Simulation summary

rhombohedral ZrMgO3 (space group No. 148); r²SCAN; formation energy per atom -3.4 eV/atom